We ran HISS on ordered HgS0.75Se0.25 (No. 6) and found that its calculated Eg is 0.68 eV.